{"compound": "ScInGaN₃", "space_group": "Cm", "method": "GGA-PBEsol", "mean electron mass [electron masses]": 0.15}
{"compound": "SnTiO4", "space_group": "P312", "method": "GGA-PBEsol", "mean electron mass [electron masses]": 1.88}
{"compound": "ZrTiO₄", "space_group": "Pmn2₁", "method": "optB88-vdW", "remark": "doubtful", "mean electron mass [electron masses]": 1.82}
{"compound": "delta-GaSe", "system": "free-standing 2D crystal, 1-layer slab", "method": "GLLB-SC", "mean electron mass [electron masses]": 0.18}
{"compound": "skippenite (Bi₂Se₂Te)", "space_group": "R-3m", "method": "DFT-LDA", "mean electron mass [electron masses]": 0.11}
{"compound": "ZnSiO₃", "space_group": "C2/m", "method": "PBE+rVV10L", "mean electron mass [electron masses]": 0.38}
{"compound": "Sn₄S₅Se₃", "space_group": "Pm", "method": "LAK", "remark": "doubtful", "mean electron mass [electron masses]": 0.37}
{"compound": "Mg₂SnSiN₄", "space_group": "I-4", "method": "GGA-PBEsol", "mean electron mass [electron masses]": 0.26}
{"compound": "β-InSe", "space_group": "P63/mmc", "system": "sheet, 2 layers", "method": "PBE+D3(BJ)", "mean electron mass [electron masses]": 0.16}
{"compound": "antifluorite Rb2Se", "space_group": "Fm-3m", "method": "optB88-vdW", "mean electron mass [electron masses]": 0.30}
{"compound": "SnSiO₄", "space_group": "P2₁", "method": "PBE+D3(BJ)", "mean electron mass [electron masses]": 0.60}
{"compound": "Tl2BiAsCl8", "space_group": "Immm", "method": "GGA-PBEsol", "mean electron mass [electron masses]": 0.44}
{"compound": "SnGe₂S₃Se₃", "space_group": "P31m", "method": "PBE+D3(BJ)", "remark": "doubtful: the gap is so narrow that the bands may be inverted", "mean electron mass [electron masses]": 0.30}
{"compound": "Ga₂Al₄As₂PSb₃", "space_group": "Pm", "method": "GGA-PBEsol", "mean electron mass [electron masses]": 0.08}
{"compound": "Li₆CdCl₈", "space_group": "Fm-3m", "method": "GGA-PBE", "mean electron mass [electron masses]": 0.49}
{"compound": "Hf2SiGeTe8", "space_group": "Cm", "method": "rev-vdW-DF2", "remark": "doubtful: the gap is so narrow that the bands may be inverted", "mean electron mass [electron masses]": 0.32}
{"compound": "Sn₂ZrTiO₆", "space_group": "P4mm", "method": "DFT-LDA", "mean electron mass [electron masses]": 0.33}
{"compound": "Mo₃S₄SeTe", "space_group": "Cm", "system": "free-standing 2D crystal, 1-layer slab", "method": "PBE+D3(BJ)", "remark": "doubtful", "mean electron mass [electron masses]": 0.64}
{"compound": "InAl₂P₂As", "space_group": "P3m1", "method": "revTPSS", "mean electron mass [electron masses]": 0.33}
{"compound": "HfTi₂SnO₈", "space_group": "Imm2", "method": "r²SCAN", "mean electron mass [electron masses]": 0.92}
{"compound": "SiV₂MoO₁₀", "space_group": "P-4", "method": "LDA+U", "remark": "doubtful", "mean electron mass [electron masses]": 1.97}
{"compound": "BiSbTe₃", "space_group": "P2₁/m", "system": "free-standing 2D crystal, 1-layer slab", "method": "PBE+D3(BJ)", "mean electron mass [electron masses]": 0.10}
{"compound": "BaSrTiO4", "space_group": "I4mm", "method": "revPBE", "remark": "doubtful", "mean electron mass [electron masses]": 0.64}
{"compound": "InTe", "space_group": "R3m", "method": "r²SCAN+D3(BJ)", "remark": "doubtful", "mean electron mass [electron masses]": 0.27, "experiment": "InTe (tetragonal, I4/mcm): electron mass = 0.09 m_e"}
{"compound": "Pb₃GeTeSe₃", "space_group": "Cm", "method": "GGA-PBE", "mean electron mass [electron masses]": 0.15}
{"compound": "CdI2-type NiO₂", "method": "DFT-LDA", "mean electron mass [electron masses]": 0.79}
{"compound": "AlBN2", "space_group": "Cm", "method": "SCAN", "mean electron mass [electron masses]": 0.74}
{"compound": "YInN₂", "space_group": "P3m1", "method": "GGA-PBE", "mean electron mass [electron masses]": 0.14}
{"compound": "CdCl₂", "space_group": "R-3m", "system": "free-standing 2D crystal, thickness of 2 layers", "method": "r²SCAN+D3(BJ)", "mean electron mass [electron masses]": 0.42}
{"compound": "LaScO₃", "space_group": "R-3c", "method": "GGA-PBEsol", "mean electron mass [electron masses]": 1.09}
{"compound": "SnPtS₂Se₂", "space_group": "Pm", "method": "r²SCAN", "mean electron mass [electron masses]": 0.46}
{"compound": "MgSn₃O₄", "space_group": "Pmm2", "method": "rev-vdW-DF2", "mean electron mass [electron masses]": 0.44}